{"formula": "cubic CePu2O4", "sg": "Fd-3m", "xc": "r2SCAN+U", "unsigned on-site spin magnetic moment (Ce, w/ SOC) [Bohr magnetons]": 1.09, "unsigned on-site spin magnetic moment (Pu, w/ SOC) [Bohr magnetons]": 4.33, "net spin moment with SOC [μB per formula unit]": 11.68}
{"formula": "orthorhombic Ti4NbRu3", "sg": "Pmmm", "xc": "r2SCAN", "Ti 3d contribution to N(EF) in states per eV per Ti atom": 0.63, "Nb 4d contribution to N(EF) in states per eV per Nb atom": 1.45, "Ru 4d contribution to N(EF) in states per eV per Ru atom": 0.29}
{"formula": "hexagonal HoCo3B2", "sg": "P6/mmm", "xc": "r2SCAN", "site-averaged Co spin moment (incl. induced contributions) [Bohr magnetons]": 0.41}
{"formula": "PdPt4Sb", "sg": "P-1", "xc": "r2SCAN", "DOS(EF) (with SOC) [per eV per atom]": 0.72}
{"formula": "tetragonal Ti2Co2CuAl5", "sg": "P4/mbm", "xc": "r2SCAN", "shortest Co–Al bond length [angstrom]": 2.38, "shortest Ti–Co bond length [angstrom]": 2.51, "shortest Cu–Al bond length [angstrom]": 2.68}
{"formula": "tetragonal Hf2TiP2", "sg": "P4/mbm", "xc": "r2SCAN", "maximum ρλ over the transport axes [×10⁻¹⁶ Ω m²]": 30.2}
{"formula": "trigonal TaCrGaC", "sg": "P-3m1", "xc": "r2SCAN", "site-averaged Cr spin moment (incl. induced contributions) [Bohr magnetons]": 2.26}
{"formula": "tetragonal Fe3Pt2", "sg": "I4/mmm", "xc": "r2SCAN", "local magnetic moment on Pt [Bohr magnetons]": 0.43}
{"formula": "orthorhombic SrLaPd10", "sg": "Pmmm", "xc": "r2SCAN", "bare Drude plasma energy [eV]": 4.15, "minimum unscreened ħω_p over polarizations [eV]": 3.34, "lowest plasmon energy ħω_pl [eV]": 7.79, "LSPR quality factor −ε′/ε″ (λ = 633 nm)": 0.23, "solar absorptivity of the opaque material [%]": 38, "luminous transmittance T_lum for a 10 nm thin film [%]": 24}
{"formula": "monoclinic Tl2BiScS4", "sg": "P2/m", "xc": "r2SCAN+rVV10", "shortest Sc–S bond length [angstrom]": 2.62, "shortest Bi–S bond length [angstrom]": 2.79, "shortest Tl–S bond length [angstrom]": 3.11}
{"formula": "triclinic Au5Si", "sg": "P1", "xc": "r2SCAN", "V/N [Å³/atom]": 18.6}
{"formula": "(NH4)2ReF6", "sg": "P-3m1", "xc": "HSE06", "calculated minimum direct band gap [eV]": 4.18}
{"formula": "orthorhombic BaAg2AuZn", "sg": "Imm2", "xc": "r2SCAN", "volume-normalized absorption cross section of a small nanosphere in water (400–700 nm) [μm²/μm³]": 27, "volume-normalized absorption cross section of a small nanosphere in water (700–1350 nm) [μm²/μm³]": 5.2}
{"formula": "BaSrInNbO6", "sg": "F-43m", "xc": "r2SCAN", "stiffness matrix element C11 [GPa]": 285, "stiffness matrix element C12 [GPa]": 95.2, "stiffness matrix element C44 [GPa]": 74.9}
{"formula": "monoclinic Cs3Pr2NdSe6", "sg": "C2/m", "xc": "HSE06", "remark": "4f levels left out", "calculated minimum direct band gap [eV]": 2.93}
{"formula": "orthorhombic ScTi4N5", "sg": "Immm", "xc": "r2SCAN", "bare Drude plasma energy [eV]": 6.07, "minimum unscreened ħω_p over polarizations [eV]": 5.01, "lowest plasmon energy ħω_pl [eV]": 2.46, "photon-energy span of the clear window above the plasmon [eV]": 0.00, "LSPR quality factor −ε′/ε″ (λ = 633 nm)": 2.3, "solar absorptivity of the opaque material [%]": 31}